h-boron nitride, -0.8% uniaxial strain along [1-100] by PBE+rVV10L (remark: doubtful: the cell may not be fully relaxed) -> calculated electronic band gap 3.55 eV; vs observed: unstrained BN (hexagonal, P63/mmc): band gap 6.4 eV (approximate)
Si2GeO6 (C222, orthorhombic) by DFT-LDA -> calculated electronic band gap 4.58 eV
tantalum(IV) selenide, free-standing 2D crystal, +1% biaxial strain in its plane by r2SCAN meta-GGA -> calculated electronic band gap 0.00 eV
NiPtFe2 (Pmmm, orthorhombic), +3% biaxial strain in the (010) plane by DFT-LDA -> calculated electronic band gap 0.00 eV
lanthanum dititanate (Fd-3m, cubic), on the lattice of La2Hf2O7 by r2SCAN0 -> calculated electronic band gap 5.09 eV; vs observed: unstrained La2Ti2O7 (P21): optical gap 4.0 eV
InGaPSb (R3m, rhombohedral), +0.8% uniaxial strain along [0001] by DFT (PBEsol) -> calculated electronic band gap 0.00 eV
zinc aluminate (Fd-3m, cubic), on the lattice of ZnGa2O4 by HSE03 -> calculated electronic band gap 4.94 eV
KH2PO3S (Cm, monoclinic), +1% biaxial strain in the (010) plane by GW (G0W0 from PBE) -> calculated electronic band gap 7.31 eV
SnPbSTe (P4/mmm, tetragonal) by DFT-LDA -> calculated electronic band gap 0.00 eV
SnTeSeO8 (P3m1, trigonal), on the lattice of SnMoTeO8 by HSE06@PBE -> calculated electronic band gap 2.25 eV
GaTlSeTe (Fmmm, orthorhombic), -1% uniaxial strain along [100] by HSE06@PBE -> calculated electronic band gap 0.84 eV
SnTiSr2O6 (P4/mmm, tetragonal) by r2SCAN meta-GGA -> calculated electronic band gap 2.24 eV